DFT results

Formula  Space group  Method  Cohesive energy per atom [eV/atom]
magnesium silicon nitride (MgSiN₂)  R3m, No. 160  AFQMC  4.981